Simulation summary

SiO$_2$/4H-SiC(11$\bar{2}$0) stack, C atom (bonded to 4 Si at 1.87 to 1.88 Å; 0.8 Å into the 4H-SiC from the interface) in a stack | hybrid DFT (HSE06) (remark: one small model of the interface) | IAO partial charge on C in the ground state -1.15 e
amorphous InGaZn$_4$O$_7$ capped with amorphous Al$_2$O$_3$, added C atom (bonded to 1 H at 1.09 Å and 4 Zn at 1.92 to 2.05 Å; 2.0 Å into the amorphous InGaZn4O7 from the interface) at C on O's site with added H (charge -1; 1.6 Å into the amorphous InGaZn4O7 from the interface) in a stack | hybrid DFT (HSE06) (remark: one small model of the interface; a lower structure may be missing) | IAO partial charge on C in the ground state -1.86 e
SiO2 on diamond(111), C atom (bonded to 4 C at 1.54 Å; 4.8 Å into the diamond from the interface) in a stack | hybrid DFT (HSE06) (remark: one small model of the interface) | IAO partial charge on C in the ground state 0.00 e
Al$_2$O$_3$/4H-SiC(0001) stack, C atom (bonded to 1 O at 1.46 Å and 3 Si at 1.88 to 1.90 Å; 1.0 Å into the 4H-SiC from the interface at the C face (000-1) of 4H-SiC) in a stack | hybrid DFT (HSE06) (remark: one small model of the interface) | IAO partial charge on C in the ground state -0.57 e